First-principles data

According to ωB97M-V//ωB97X-D3(BJ), the gas-phase electron-impact dissociative ionization AlH2(NH3) + e⁻ → H⁺ + AlH(NH3) + 2e⁻ (remark: not checked against measurements) has a 0 K thermochemical limit for the reaction of 15.81 eV.

At the r2SCAN-D4//ωB97X-D3(BJ) level, the gas-phase dissociative ionization e⁻ + Ta(vinyl)F4 → Ta(vinyl)F3 + F⁺ + 2 e⁻ (remark: not checked against measurements) shows a 0 K thermochemical limit for the reaction of 23.67 eV.

According to r2SCAN-D4//ωB97X-D3(BJ), the gas-phase ion-pair formation e⁻ + GeMe(NMe2) → GeMe⁺ + NMe2⁻ + e⁻ (remark: not checked against measurements) has a 0 K thermochemical limit for the reaction of 9.85 eV.

At the PBE0-D3(BJ)//ωB97X-D3(BJ) level, the gas-phase dissociative ionization e⁻ + AsOF2 → AsOF + F⁺ + 2 e⁻ (remark: not checked against measurements) shows a 0 K thermochemical limit for the reaction of 19.96 eV.